First-principles data

| Formula | Symmetry | System | Functional | Remark | Result |
|---|---|---|---|---|---|
| WSeS | #187 | -2.4% biaxial strain in the (0001) plane | GFN1-xTB (tight binding) | - | hole effective mass mh* harmonically averaged over directions 0.836 m0; total energy per atom referenced to zero strain 14.97 meV/atom; average in-plane stress (σxx + σyy)/2 (tensile > 0) -5.830 GPa |
| B2NP | #25 | - | PBE+D3(BJ) | - | hole effective mass mh* harmonically averaged over directions 0.512 m0 |
| perovskite RbMnF3 | Pm-3m | +2% biaxial strain in the (001) plane, other dimensions held | AM05 | doubtful | hole effective mass mh* harmonically averaged over directions 2.997 m0 |
| Os4GeSi3 | #146 | +3% biaxial strain in the (11-20) plane, other dimensions held | GGA-PBEsol | doubtful | hole effective mass mh* harmonically averaged over directions 0.696 m0 |
| MnBi2S4 | #166 | - | vdW-DF2 | - | hole effective mass mh* harmonically averaged over directions 0.547 m0; largest local magnetic moment (spin contribution) 4.576 Bohr magnetons |
| InGa5N6 | Cm | +2% biaxial strain in the (001) plane | GGA-PBE | - | hole effective mass mh* harmonically averaged over directions 0.294 m0; total energy per atom referenced to zero strain 8.775 meV/atom; average in-plane stress (σxx + σyy)/2 (tensile > 0) 5.606 GPa |
| InAl5Sb6 | Pmm2 | - | optB88-vdW | - | hole effective mass mh* harmonically averaged over directions 0.169 m0 |
| W3MoSe4Te4 | Pm | -2.4% uniaxial strain along [100] | rev-vdW-DF2 | - | hole effective mass mh* harmonically averaged over directions 0.588 m0; total energy per atom referenced to zero strain 6.337 meV/atom; uniaxial stress (tension positive) -3.649 GPa |
| InGa4P5 | I-4 | on the lattice of InGa4As5 | DFT-LDA | - | hole effective mass mh* harmonically averaged over directions 0.096 m0 |
| MgCdZnO3 | P3m1 | -3% biaxial strain in the (0001) plane, other dimensions held | GGA-PBEsol | - | hole effective mass mh* harmonically averaged over directions 1.005 m0; average in-plane stress (σxx + σyy)/2 (tensile > 0) -12.70 GPa |
| Mg3Zn4S3Se4 | #44 | -4.5% biaxial strain in the (001) plane, other dimensions held | vdW-DF-cx | - | hole effective mass mh* harmonically averaged over directions 0.465 m0; total energy per atom referenced to zero strain 40.36 meV/atom; average in-plane stress (σxx + σyy)/2 (tensile > 0) -6.693 GPa |
| Si2GeO6 | #21 | +1.6% uniaxial strain along [100], other dimensions held | GGA-PBE | doubtful | hole effective mass mh* harmonically averaged over directions 2.886 m0; total energy per atom referenced to zero strain 1.946 meV/atom |
| Zn4S3Se | #6 | +0.75% uniaxial strain along [001] | DFT-LDA | - | hole effective mass mh* harmonically averaged over directions 0.396 m0; total energy per atom referenced to zero strain 0.287 meV/atom; uniaxial stress (tension positive) 0.637 GPa |
| YSc4GaN6 | Cm | - | AM05 | doubtful: the gap is so narrow that the bands may be inverted | hole effective mass mh* harmonically averaged over directions 0.368 m0 |
| K2NaGaP2 | #72 | +3% uniaxial strain along [010], other dimensions held | PBE+D4 | doubtful | hole effective mass mh* harmonically averaged over directions 0.496 m0 |
| GeSc4Te7 | #164 | -0.8% biaxial strain in the (0001) plane | GGA-PBE | - | hole effective mass mh* harmonically averaged over directions 0.356 m0 |
| SnSiO4 | #65 | -1% biaxial strain in the (001) plane | PBEsol+D3(BJ) | - | hole effective mass mh* harmonically averaged over directions 1.329 m0 |
| Ta2O5 | #25 | +2% biaxial strain in the (100) plane | GGA-PBE | - | hole effective mass mh* harmonically averaged over directions 1.975 m0; total energy per atom referenced to zero strain 13.32 meV/atom; average in-plane stress (σxx + σyy)/2 (tensile > 0) 7.940 GPa |
| NaO | #71 | -1.2% biaxial strain in the (010) plane | r2SCAN+D3(BJ) | - | hole effective mass mh* harmonically averaged over directions 2.725 m0; total energy per atom referenced to zero strain 1.352 meV/atom; average in-plane stress (σxx + σyy)/2 (tensile > 0) -1.345 GPa |
| InGaAl2O6 | #146 | at 2.5 GPa | GGA-PBEsol | - | hole effective mass mh* harmonically averaged over directions 1.782 m0 |
| Janus SnSSe | - | - | PBE+D3(BJ) | - | hole effective mass mh* harmonically averaged over directions 0.707 m0 |
| ScAlN2 | P4/mmm | - | r²SCAN | - | hole effective mass mh* harmonically averaged over directions 0.326 m0 |
| AsScSe2Te | #160 | - | optB88-vdW | - | hole effective mass mh* harmonically averaged over directions 0.160 m0 |
| Pb3Ti2SnO9 | #99 | - | GGA-PBE | - | hole effective mass mh* harmonically averaged over directions 0.585 m0 |